| formula | symmetry | case | theory | remark | result |
|---|---|---|---|---|---|
| loss of one O atom from adsorbed HCOOH to the Rh(211) surface, leaving CHOH* and O*, at a CH2CHCH2 precoverage of 2.8 per nm² | - | 1.07 nm² cell | r²SCAN+rVV10//rev-vdW-DF2 | the same calculation in rev-vdW-DF2 missed its lab check on clean surfaces' barriers; the layer rearranges into a higher form than its reference, and a lower one may exist; the barrier may be too high, as the path starts above the reactants' lowest state; the slab's lower magnetic state isn't used | reverse activation barrier from the separately adsorbed products 0.85 eV |
| C | Fd-3m | Na_{C} defect, net spin 2 μB at charge +1 and 3 μB at charge 0, in a metastable form at charge +1 | HISS | may be a broken-symmetry spin state; such values missed their lab check | emission width at 0 K (electron capture at charge +1) 0.17 eV; emission width at 0 K (hole capture at charge 0) 0.18 eV |
| dissociation of adsorbed MoO2Cl into adsorbed MoOCl and adsorbed O on the Si-terminated (110) surface of Mo3Si precovered with 8.9 O per nm² | - | 1.35 nm² cell | r²SCAN+rVV10//rev-vdW-DF2 | the same calculation in rev-vdW-DF2 missed its lab check on clean surfaces' barriers; the surface itself rearranges; the layer rearranges into a higher form than its reference, and a lower one may exist; the layer has a lower arrangement that the search missed; the barrier may be far too high, as the path may not begin at the reactant's lowest pose | activation barrier from the adsorbed reactant 0.58 eV |
| H-terminated Ge(111) (one H per surface Ge atom) | - | etch step (*Ge)SiHCl2 + HCl(g) → *GeH + SiHCl3(g) (HCl breaking the last Si-Ge back bond), 1.25 nm² cell | r²SCAN+rVV10 | - | change in the cell's outward dipole (at the transition state, from the surface before the step) -0.36 e Å; Hirshfeld charge of the reacting Ge atom (at the transition state) 0.07 e; Hirshfeld charge of the reacting Si atom (at the transition state) 0.29 e; Hirshfeld charge of the reacting Cl atom (at the transition state) -0.24 e; Hirshfeld charge of the reacting H atom (at the transition state) -0.04 e; change in the cell's outward dipole (after the step, with any gaseous product gone, from the surface before the step) 0.15 e Å |
| α-Al2O3 | R-3c | P on Al's site, charge -4, C1 symmetry, atom: the defect's P, with 2 O and 2 Al as neighbours | r²SCAN | - | single-atom (Einstein) wavenumber (stiffest axis, with all other atoms held) 481 cm-1; single-atom (Einstein) wavenumber (middle axis, with all other atoms held) 441 cm-1; single-atom (Einstein) wavenumber (softest axis, with all other atoms held) 377 cm-1 |
| a-InGaZnO (In:Ga:Zn = 2:1:3) | - | O atom (bonded to 1 In, 1 Ga and 1 Zn; 3.71 Å from the defect) at an O vacancy (charge 0; the missing O was bonded to 1 Ga and 2 Zn; nearest metals Ga at 1.4 Å, Zn at 1.5 Å, Zn at 2.1 Å, Zn at 3.1 Å and In at 3.5 Å) | HSE06 on r²SCAN geometries | such values missed their lab check; a learned potential made the glass | quadrupole coupling C_Q of ¹⁷O 3.82 MHz |
| aqueous [Ta(C6H10NO4)(OH)2(H2O)] | - | pentagonal bipyramidal, singlet, ligand bound by 2 alcohol O, 1 amine N and 1 carboxyl O; ligand, in any protonation state: bicinate | ωB97M-V/SMD//B3LYP-D4 with 12 explicit outer waters | - | total intrinsic atomic orbital charge on the outer waters -0.14 e |
| amorphous ternary oxide containing gallium and zinc in a mole ratio of 1 to 5 | - | Ga atom (neighbours O at 1.83, 1.83 and 1.85 Å; H at 1.61 Å; nearest metal Zn at 2.89 Å; 1.61 Å from the defect) at an O vacancy holding two H (charge +2; as one H on metal and a hydroxyl; the missing O was bonded to 1 Ga and 3 Zn; nearest metals Ga at 1.8 Å, Zn at 1.9 Å, Zn at 2.5 Å, Ga at 3.2 Å and Zn at 3.2 Å) | r²SCAN | not checked against measurements; a learned potential made the glass; without the cell's charged background, about 0.2 eV higher per unit of positive charge; with the core hole its sign may differ | initial-state Ga 1s binding-energy shift (relative to its element's mean in the defect-free film) 0.53 eV; initial-state Ga 1s binding-energy shift (relative to the same atom without the defect) 0.29 eV |
| an O vacancy near the interface of Al2O3 on GaN(0001) | - | 2.7 Å into the amorphous Al2O3 from interface 1, the Ga face, (0001), of GaN against Al2O3 | HSE | one site in one model; a metastable level; a nearby site is lower; a lower state of another sort isn't counted; the carrier is trapped on other atoms nearby; this method missed its lab check | transition level above valence band of GaN (+1/0) 2.88 eV |
| reaction CH3CH2OH* + Cl* → CH3CH2O* + HCl* on Mo(110) precovered with 8.0 Cl per nm² | - | 1.12 nm² cell | harmonic transition-state theory on r²SCAN+rVV10//rev-vdW-DF2 | the same calculation in rev-vdW-DF2 missed its lab check on clean surfaces' barriers; the layer rearranges into a higher form than its reference, and a lower one may exist; the barrier may be too high, as the path starts above the reactants' lowest state; may be too fast, as any rise to the separated fragments isn't counted | log10 of the forward rate constant in s⁻¹ (200 °C, per site at unit coverages) -0.6; log10 of the forward rate constant in s⁻¹ (300 °C, per site at unit coverages) 1.8; log10 of the forward rate constant in s⁻¹ (400 °C, per site at unit coverages) 3.5 |
| Nd-substituted polar orthorhombic HfO2 with Nd on 6.25% of cation sites and 1.56% of the O sites vacant to compensate it | - | (001) film at 0% biaxial strain, one quasi-random Hf30Nd2O63 cell, uniform polarization reversal with the polar and spacer layers swapping roles | r²SCAN | not checked against measurements | switching barrier 43.5 meV per formula unit; energy of the reversed state relative to the start, with the dopants left in place 23.8 meV per formula unit; spontaneous polarization (half the charge switched along c) 45.9 μC/cm² |
| a-InGaZnO (In:Ga:Zn = 2:2:1) | - | O atom (bonded to 3 In; 3.22 Å from the defect) at interstitial H (charge +1; as a hydroxyl; nearest metals In at 2.7 Å, Zn at 2.9 Å, In at 3.0 Å, Zn at 3.0 Å and In at 3.0 Å) | r²SCAN | such values missed their lab check; a learned potential made the glass; includes a lasting rearrangement of the glass | quadrupole coupling C_Q of ¹⁷O 5.15 MHz; field-gradient asymmetry η 0.16 |
| Si(110)–SiO2 interface | - | Si atom (bonded to 4 Si at 2.34 to 2.35 Å; 2.6 Å from the defect's centre; 8.7 Å into the Si from the interface) at interstitial H (charge -1; 8.4 Å into the Si from the interface) in a stack | r²SCAN ΔSCF on HSE06 geometries | atoms' shifts narrowly missed their lab check; one small model of the interface; the frozen core made Si's shifts 12% too large in test molecules | core-level Si 2p binding-energy shift (relative to the same atom without the defect) -0.54 eV |
| alpha-cristobalite SiO2 (101) surface, single silanol coverage 4.9 /nm² | - | reaction O-Mn(C5H5)* + H2S → O-Mn(SH)* + CpH (co-reactant's ligand exchange; following O-H* + MnCp2 → O-Mn(C5H5)* + CpH; the grafted Mn is bonded to one O and one OH of the surface), 1.63 nm² cell | rev-vdW-DF2//r²SCAN+rVV10 | not checked against measurements; the reference surface isn't in its lowest form; the reference surface relaxed to a lower form | adsorption energy before reaction (negative if bound) -0.45 eV; reaction energy (from the separated reactants to the separated products) -0.14 eV; reaction energy (from the separated reactants to the adsorbed products, before desorption) -0.87 eV; desorption energy of the gaseous product 0.73 eV |
| heavily mercury-doped InAs (F-43m, 1.1×10²¹ dopant atoms/cm³ on 6.25% of the indium sites) | - | periodic array of neutral dopants, at the undoped r2SCAN+rVV10 lattice, no spin-orbit coupling | TASK on r²SCAN geometries | not checked against measurements | number of free holes per dopant 1 |
| a-InGaZnO (In:Ga:Zn = 2:1:1) | - | 99 O atoms, defect-free, quenched sample 8 | LAK on r²SCAN geometries | such values missed their lab check; a learned potential made the glass | mean size of the quadrupole coupling C_Q of ¹⁷O (over all) 2.99 MHz; mean size of the quadrupole coupling C_Q of ¹⁷O (over the 31 bonded to 3 metals) 4.29 MHz; mean size of the quadrupole coupling C_Q of ¹⁷O (over the 66 bonded to 4 metals) 2.39 MHz |